formula	space group	case	theory	remark	result
interstitial Mo in amorphous SiBCN containing 8% H	-	charge +1, mean over cells	DFT (r2SCAN)	not checked against measurements; the glass is a bond-switching model; an electronic state is unsure; the guest binds to a flaw of the glass in some cells; may be too low, as a lower state was found; a lower path may be missing	E_m for migration 10 Å away from the lowest-energy site 3.98 eV
amorphous Al2O3 with 7.2 F/nm²	-	reaction Al(OCH3)* + F* + Si(CH3)3(OCH3)(g) → Al(OCH3)2* + SiF(CH3)3(g) at a top Al atom (originally bonded to 2 O and 2 F), 1.11 nm² cell	r2SCAN+rVV10	not checked against measurements; one patch of a glass that a learned potential made; the surface is metastable, as it has a lower form	ligand uptake energy (negative = exothermic) 0.03 eV
underdense amorphous InGaZnO4 of density 4.75 g/cm³	-	O atom (bonded to 2 Ga and 1 Zn; 3.11 Å from the defect) at an O vacancy holding two H (charge +2; as one H on metal and a hydroxyl; the missing O was bonded to 2 In and 1 Zn; nearest metals In at 2.0 Å, Zn at 2.5 Å, Zn at 2.8 Å, Zn at 3.7 Å and Ga at 4.0 Å)	LAK on r2SCAN geometries	such values missed their lab check; a learned potential made the glass; includes a lasting rearrangement of the glass	nuclear quadrupole coupling constant C_Q of ¹⁷O -4.19 MHz
Si(100)-(2×1), with one H on each dimer atom	-	etch step (*O)(*Si)(*SiH)SiF + HF(g) + H2O(g) → (*O)(*SiH)SiF2 + *SiH + H2O(g) (HF breaking the Si-Si back bond, with H2O as the proton's relay; O inserted in one of its back bonds), 1.18 nm² cell	r2SCAN+rVV10	this method missed its lab check on barriers; a higher saddle may lie on the way; the saddle covers only a later part of the step	ΔE‡ relative to the adsorbed reactants 0.93 eV; TS energy relative to isolated reactants -0.01 eV
quartz (silicon(IV) oxide)	P3_221	Cu interstitial, net spin 1 μB at charge 0 and 0 μB at charge -1, in a metastable form at charge 0	DFT (r2SCAN)	one charge is never the lowest (negative U); such values missed their lab check	emission bandwidth at 0 K for electron capture by a center of charge 0 0.56 eV; full width at half maximum of the emission band at 0 K for hole capture at charge -1 0.53 eV
baddeleyite-type hafnium(IV) oxide	-	La dopant on a Hf site adjacent to an O vacancy, charge 0, spin 1/2, on the O site with 3 Hf at a mean 2.08 Å, about C1 symmetry	r2SCAN on HSE06 geometries	-	total spin population on the Hf atoms 0.49 electrons; total spin population on the La atoms 0.20 electrons; total spin population on the O atoms 0.31 electrons
amorphous indium gallium zinc oxide with an atomic ratio of In:Ga:Zn = 1:3:2	-	O atom (bonded to 1 In, 2 Ga and 1 Zn at 1.88 to 2.28 Å), defect-free, quenched sample 3	DFT (r2SCAN)	such values missed their lab check; a learned potential made the glass	nuclear quadrupole coupling constant C_Q of ¹⁷O 1.95 MHz; quadrupolar asymmetry parameter η_Q 0.55
α-AlF3(01-12) with one added AlF3 unit	-	reaction Al* + 3 F* + SiI4(g) → AlF2I(g) + SiFI3(g) at the added Al atom (originally bonded to 5 F), 1.92 nm² cell	rev-vdW-DF2//r2SCAN+rVV10	r2SCAN+rVV10 missed its lab check on which materials etch	ΔE_overall per atom removed 2.70 eV
reaction Ru(EtCp)* → Ru(cyclo[C(CHCH3)CHCHCHCH])* + H* on Ru(10-11)	-	-	harmonic transition-state theory on r2SCAN+rVV10//rev-vdW-DF2	the same calculation in rev-vdW-DF2 missed its lab check on barriers	200 °C forward rate constant, log10(k/s⁻¹) 7.6; 300 °C forward rate constant, log10(k/s⁻¹) 8.5; 400 °C forward rate constant, log10(k/s⁻¹) 9.2; log10 k_b (s⁻¹ per site, unit coverages) at 300 °C 2.7
SiMe2Cl2 adsorbed on bare Ge(100), with buckled dimers (p(2×2))	-	coverage 0.78 per nm², intact	ωB97M-V//r2SCAN+rVV10	the same calculation in r2SCAN+rVV10 missed its lab check; at best metastable, as a reacted form is lower in r2SCAN+rVV10	adsorption energy, defined as E(adsorbate/surface) − E(surface) − E(free adsorbate) -0.68 eV
CO(ads) on bare cubic-phase TaN(100), distorted	-	coverage 0.65 per nm², intact	vdW-DF2	the same calculation in r2SCAN+rVV10 missed its lab check; the thin slab distorts; the surface is metastable, as it has a lower form; at best metastable, as a reacted form is lower in r2SCAN+rVV10; a bond of the surface opens	adsorption energy, defined as E(adsorbate/surface) − E(surface) − E(free adsorbate) -1.61 eV
an isolated pair of neutral S and Mo atoms	-	lowest electronic state found, relative to the separate atoms	scalar-relativistic LDA	not checked against measurements	potential energy of interaction with the atoms 0.5 Å apart 1237.9 eV; potential energy of interaction with the atoms 0.6 Å apart 710.7 eV; potential energy of interaction with the atoms 0.7 Å apart 435.9 eV; potential energy of interaction with the atoms 0.8 Å apart 274.7 eV; potential energy of interaction with the atoms 0.9 Å apart 172.0 eV; potential energy of interaction with the atoms 1 Å apart 105.8 eV
Si–N bond cleavage by F⁻ in the silicon nitride cluster model Si(NHSiH3)(NH2)2-NHSiH3 in aqueous solution	-	3 further explicit waters, etchant at 1 mol/L, associative path	ωB97M-V/SMD//B3LYP-D4	this method missed its lab check; in ωB97M-V/SMD it lies below a neighboring minimum, so is no barrier from that side	G(TS2) − G(separated reactants) for H transfer at 25 °C 70.4 kJ/mol
surface reaction Rh(PF3)4_ads → Rh(PF3)3_ads + PF3_ads over Rh(111)	-	-	harmonic transition-state theory on r2SCAN+rVV10//rev-vdW-DF2	the same calculation in rev-vdW-DF2 missed its lab check on barriers; a bond is so stretched that an adsorbate may be little more than its pieces; the slab's lower magnetic state isn't used	log10 k_b (s⁻¹ per site, unit coverages) at 300 °C -3.0
polar o-ZrO2 with 3.12% of the cations replaced by Sr and 1.56% of the O sites left vacant as compensation	-	clamped to the polar phase's (001) plane at -1% biaxial strain, in its own lowest orientation, one quasi-random Zr31SrO63 cell	r2SCAN+rVV10	-	effective number of nearest neighbors of Sr 6.3; mean bond length at Sr sites 2.435 Å; effective number of nearest neighbors of Zr 6.7; mean bond length at Zr sites 2.136 Å; effective number of nearest neighbors of O 3.4; mean bond length at O sites 2.136 Å
ferroelectric o-phase (Pca21) ZrO2 (001) layer between two grounded C-terminated TaC (111) contacts	-	8 cation planes thick, rock-salt TaC strained to fit the film, abrupt single-domain model, polarization counted from cubic fluorite, planes counted from the interface that the polarization points away from	r2SCAN+rVV10	not checked against measurements; an electrode reconstructed	out-of-plane polar offset Δz(cation–anion) at cation plane 2 0.29 Å; out-of-plane polar offset Δz(cation–anion) at cation plane 3 0.32 Å; out-of-plane polar offset Δz(cation–anion) at cation plane 4 0.32 Å; out-of-plane polar offset Δz(cation–anion) at cation plane 5 0.33 Å; out-of-plane polar offset Δz(cation–anion) at cation plane 6 0.33 Å; out-of-plane polar offset Δz(cation–anion) at cation plane 7 0.32 Å
hydroxylated monoclinic ZrO2(-111), with 4.5 bridging OH per nm²	-	acetic acid adsorbed, 1.33 nm² cell, gas at 10 Pa	transition-state theory on rev-vdW-DF2//r2SCAN+rVV10	not checked against measurements; includes a rearrangement of the surface	log10(equilibrium coverage) of the molecularly adsorbed species at 250 °C, as a fraction of sites and with reactions neglected -0.2
outward diffusion of H at the Cu(100) surface	-	1.7 H atoms/nm², from its most stable site 2.15 to 4.3 Å deep to that up to 2.15 Å deep	r2SCAN+rVV10 on rescaled rev-vdW-DF2 geometries	-	energy barrier for the entire pathway, neglecting zero-point vibrational energy 0.44 eV
NiSb2	Pnnm	r2SCAN structure, axes c < a < b	DFT (PBEsol)	-	Fermi velocity averaged over the Fermi surface 7.04 ×10⁵ m/s
Si-terminated CoSi2(111) with subsurface interstitial B	-	2.0 B atoms/nm², most stable site 2.58 to 5.16 Å deep	r2SCAN+rVV10 on rescaled rev-vdW-DF2 geometries	the same calculation in rev-vdW-DF2 missed its lab check on pure metals; the thin clean slab is slightly more stable with its upper planes slid	B absorption energy E_abs referenced to gas-phase BH3 − 3/2 H2 (negative values are exothermic) 1.14 eV; E − E(B on surface) 1.36 eV
gas-phase dissociation MoCl3(PMe3)2⁺ → MoCl2(PMe3)2 + Cl⁺	-	-	ωB97M-V//ωB97X-D3(BJ)	not checked against measurements; a ground state's spin is unsure	D(0 K) 10.48 eV
a-TiO2 (4.1 OH/nm²)	-	reaction O-H* + Hf(NMe2)4 → O-Hf(NMe2)3* + HNMe2 (Hf(NMe2)4 = tetrakis(dimethylamido)hafnium) at a full inhibitor layer of butylphosphonic acid (bound by BuPO3H2 + OH* → PC4H10O3* + H2O; 3.4 per nm²), less one molecule per cell,, 1.46 nm² cell, gas at 10 Pa	transition-state theory on rev-vdW-DF2//r2SCAN+rVV10	not checked against measurements; an unconfirmed saddle; one patch of a glass that a learned potential made; the reference layer relaxed to a lower form; with estimated vibrations	log k (base 10, k in s⁻¹) for the surface reaction from the adsorbed state at 250 °C 2.9
a 4-atom Bi cluster on bare AlN(10-10)	-	lowest form found, unreacted with the surface	DFT (PBEsol)	the same calculation in r2SCAN+rVV10 missed its lab check	−E_form per atom of the adsorbed cluster, relative to isolated adatoms (positive = stable) 0.95 eV; adatom detachment energy (one atom, final state an isolated adatom) 1.48 eV; per-atom atomisation energy of the adsorbed cluster into gas-phase atoms, leaving the clean slab 3.15 eV; reaction energy for dissociation into adsorbed fragments of 2 and 2 atoms 0.66 eV
indium zinc oxide (amorphous, 1 In per 5 Zn)	-	Zn atom (bonded to 5 O; 3.49 Å from the defect) at an O vacancy (charge 0; the missing O was bonded to 3 In and 2 Zn; nearest metals In at 1.5 Å, Zn at 2.2 Å, Zn at 2.3 Å, In at 2.6 Å and In at 2.6 Å)	HSE06 on r2SCAN geometries	such values missed their lab check; a learned potential made the glass	electric quadrupole interaction constant C_Q(⁶⁷Zn) 13.1 MHz